tetragonal CaCu4Sn2 (I4/mcm); DFT (r2SCAN); bare intraband plasma frequency ħω_p: 5.01 eV; minimum Drude plasma frequency over polarization directions: 4.92 eV; position of the lowest plasmon resonance: 13.20 eV; solar absorptance at zero transmittance: 43 %; visible light transmittance of a 10 nm film: 22 %; hyperbolic bandwidth: 0.00 eV
tetragonal RbCoOsP2 (I-4m2); DFT (r2SCAN); bare intraband plasma frequency ħω_p: 2.61 eV; minimum Drude plasma frequency over polarization directions: 0.86 eV; position of the lowest plasmon resonance: 15.35 eV; solar absorptance at zero transmittance: 61 %; visible light transmittance of a 10 nm film: 28 %; hyperbolic bandwidth: 0.03 eV
orthorhombic Ba6Ag5In (Immm); DFT (r2SCAN); bare intraband plasma frequency ħω_p: 2.94 eV; minimum Drude plasma frequency over polarization directions: 2.67 eV; position of the lowest plasmon resonance: 6.60 eV; solar absorptance at zero transmittance: 47 %; visible light transmittance of a 10 nm film: 46 %; hyperbolic bandwidth: 0.00 eV
tetragonal Sc2HfIr5B2 (P4/mbm); DFT (r2SCAN); bare intraband plasma frequency ħω_p: 3.62 eV; minimum Drude plasma frequency over polarization directions: 0.95 eV; position of the lowest plasmon resonance: 17.14 eV; solar absorptance at zero transmittance: 47 %; visible light transmittance of a 10 nm film: 23 %; hyperbolic bandwidth: 0.58 eV